Computed values

compound; space group; system; method; remark; result
SrZn2As2; P-3m1; -; r2SCAN with spin–orbit coupling; The undoped crystal's own electrons and holes change the coefficient by 10 μV/K or more up to 10¹⁹ per cm³ at 900 K, and the second set's often at heavier doping and lower temperature too. Those values hang on the gap, and on giving electrons and holes the same relaxation time. r2SCAN usually makes a gap too narrow. HSE06 gives these bands a gap of 1.05 eV; "S (undoped, 300 K) -420 μV/K; S (undoped, 600 K) -275 μV/K; S (undoped, 900 K) -207 μV/K"
Sr7Sn(BO3)6; R-3; at 300 K; r2SCAN meta-GGA; -; "κph 1.2 W/(m·K); lattice thermal conductivity without isotope scattering 1.2 W/(m·K); polycrystalline lattice thermal conductivity (100 nm grain size) 1.1 W/(m·K); lattice thermal diffusivity (D_lat) 0.55 mm²/s; constant-volume heat capacity 2.19 MJ/(m³ K); heat-capacity-weighted phonon–phonon linewidth in per cent of frequency 4.4"
PbSbO2I; Cmcm; -; r2SCAN meta-GGA; -; "VBM shift per unit temperature at 300 K excluding lattice expansion 0.33 meV/K; shift of the valence band top due to zero-point vibrations in a fixed cell 119 meV; fixed-lattice ΔE_VBM(300 K) 182 meV"
calcium carbide-III; C2/m; -; r2SCAN meta-GGA; -; highest LO frequency of the IR-active modes 417 1/cm
sellaite (magnesium fluoride); -; p-type transport; r2SCAN with spin–orbit coupling; -; "absolute Seebeck coefficient S(T = 600 K) at doping level N = 1e+18 cm⁻³ 738 μV/K; absolute Seebeck coefficient S(T = 600 K) at doping level N = 1e+19 cm⁻³ 540 μV/K; absolute Seebeck coefficient S(T = 600 K) at doping level N = 1e+20 cm⁻³ 344 μV/K; absolute Seebeck coefficient S(T = 600 K) at doping level N = 1e+21 cm⁻³ 167 μV/K"
YNbRh2Sb2; Pmn21; -; r2SCAN meta-GGA; signs depend on the cell's orientation; "linear electro-optic coefficient r23 -0.70 pm/V; linear electro-optic coefficient r42 -0.69 pm/V; linear electro-optic coefficient r33 0.67 pm/V; linear electro-optic coefficient r13 0.63 pm/V; linear electro-optic coefficient r51 0.57 pm/V"
Ag5(PO4)F2; Amm2; electrons; r2SCAN with spin–orbit coupling; The undoped crystal's own electrons and holes change the coefficient by 10 μV/K or more up to 10¹⁹ per cm³ at 600 K and up to 10¹⁹ at 900 K, and the second set's often at heavier doping and lower temperature too. Those values hang on the gap, and on giving electrons and holes the same relaxation time. r2SCAN usually makes a gap too narrow. HSE06 gives these bands a gap of 1.47 eV; "largest ratio of power factor to scattering time at 300 K 2.9 ×10¹⁰ W/(m K² s); largest ratio of power factor to scattering time at 600 K 8.0 ×10¹⁰ W/(m K² s); largest ratio of power factor to scattering time at 900 K 14 ×10¹⁰ W/(m K² s)"
CaMoSbO6; C2/c; -; r2SCAN+U; -; "single-axis rms displacement u_rms (Ca, 298 K) 0.095 Å; single-axis rms displacement u_rms (Mo, 298 K) 0.081 Å; single-axis rms displacement u_rms (Sb, 298 K) 0.077 Å; single-axis rms displacement u_rms (O, 298 K) 0.093 Å"
TiNF (titanium nitride fluoride); Pmmn; -; r2SCAN+rVV10; -; "mean Ti on-site force constant 282 N/m; mean N on-site force constant 279 N/m; mean F on-site force constant 113 N/m"
MnSiO3 (manganese metasilicate); Pbcn; at 600 K; r2SCAN+U; -; "median speed of heat-carrying phonons along the highest-κ direction 2.3 km/s; median heat-carrier lifetime in the most thermally conductive direction 0.30 ps"
Na2AuAs; Cmcm; p-type transport; HSE06 with spin–orbit coupling; -; "largest ratio of power factor to scattering time at 300 K 21 ×10¹⁰ W/(m K² s); largest ratio of power factor to scattering time at 600 K 40 ×10¹⁰ W/(m K² s); largest ratio of power factor to scattering time at 900 K 56 ×10¹⁰ W/(m K² s)"
MgAl2TiO6; R3; -; r2SCAN meta-GGA; -; "upper limit of the energy barrier to polarisation reversal 148 meV/atom; upper limit on the depth of the polar energy well 66.5 meV/atom; upper limit of the intrinsic coercive field 41.2 MV/cm; total-energy difference E(nonpolar reference) − E(polar) 148 meV/atom"
SrVF7; P21/m; -; r2SCAN meta-GGA; -; "high-frequency dielectric constant ε∞ 2.80; phonon contribution to the static permittivity 7.90; refractive index 1.67; birefringence 0.056; normal-incidence reflectance below the band gap 0.063; electronic polarizability αe 9.85 Å³ per formula unit"
SrMg3(P2O7)2; P21/c; at 600 K; r2SCAN meta-GGA; -; "κph 2.1 W/(m·K); lattice thermal conductivity without isotope scattering 2.1 W/(m·K); polycrystalline lattice thermal conductivity (100 nm grain size) 1.9 W/(m·K); lattice thermal diffusivity (D_lat) 0.67 mm²/s; constant-volume heat capacity 3.10 MJ/(m³ K); heat-capacity-weighted phonon–phonon linewidth in per cent of frequency 3.4"
BiAuO3; Pbcm; at 300 K; r2SCAN meta-GGA; -; "grain-interior phonon thermal conductivity parallel to a at 100 nm grain size 0.81 W/(m·K); lattice thermal conductivity along the b axis within a single 100 nm grain 1.4 W/(m·K); phonon thermal conductivity in the c direction inside one 100 nm grain 2.2 W/(m·K)"
K5CuSb2; R-3m; holes; HSE06 with spin–orbit coupling; -; "absolute Seebeck coefficient S(T = 900 K) at doping level N = 1e+18 cm⁻³ 716 μV/K; absolute Seebeck coefficient S(T = 900 K) at doping level N = 1e+19 cm⁻³ 522 μV/K; absolute Seebeck coefficient S(T = 900 K) at doping level N = 1e+20 cm⁻³ 328 μV/K; absolute Seebeck coefficient S(T = 900 K) at doping level N = 1e+21 cm⁻³ 155 μV/K"
layered double perovskite Cs4CdSb2Cl12; -; p-type transport; r2SCAN with spin–orbit coupling; -; "largest ratio of power factor to scattering time at 300 K 15 ×10¹⁰ W/(m K² s); largest ratio of power factor to scattering time at 600 K 19 ×10¹⁰ W/(m K² s); largest ratio of power factor to scattering time at 900 K 23 ×10¹⁰ W/(m K² s)"
Tl2B12H12; Fm-3; -; r2SCAN meta-GGA; -; V/N 11.8 Å^3/atom
BaAl4O7; C2/c; at 300 K; r2SCAN meta-GGA; -; "100 × F_cubic/F_harmonic at classical thermal displacements 14; 4ph percentage of the scattering rate of heat-carrying modes 5; Wigner coherence term as a percentage of total κL 8"
TlScS2; P63/mmc; -; r2SCAN with spin–orbit coupling; The undoped crystal's own electrons and holes change the coefficient by 10 μV/K or more up to 10¹⁸ per cm³ at 900 K, and the second set's often at heavier doping and lower temperature too. Those values hang on the gap, and on giving electrons and holes the same relaxation time. r2SCAN usually makes a gap too narrow. HSE06 gives these bands a gap of 1.27 eV; "S_undoped(600 K) with DOS scattering 820 μV/K; S_undoped(900 K) with DOS scattering 553 μV/K"
Mg(VO)2(PO4)2; C2/m; -; r2SCAN+U and HSE06; -; static k value 7.2
LaZrO2N; Pnma; -; r2SCAN meta-GGA; -; "lattice vibrational free energy at 50 K 56 meV/atom; lattice vibrational free energy at 100 K 54 meV/atom; lattice vibrational free energy at 200 K 43 meV/atom; lattice vibrational free energy at 298 K 23 meV/atom; lattice vibrational free energy at 600 K -76 meV/atom; lattice vibrational free energy at 1000 K -264 meV/atom"
NiRhP; P-62m; -; r2SCAN meta-GGA; -; V/N 11.8 Å^3/atom
LaCuO3; Ama2; -; r2SCAN meta-GGA; signs depend on the cell's orientation; "linear electro-optic coefficient r51 8.00 pm/V; linear electro-optic coefficient r33 5.19 pm/V; linear electro-optic coefficient r13 3.58 pm/V; linear electro-optic coefficient r42 2.17 pm/V; linear electro-optic coefficient r23 0.93 pm/V"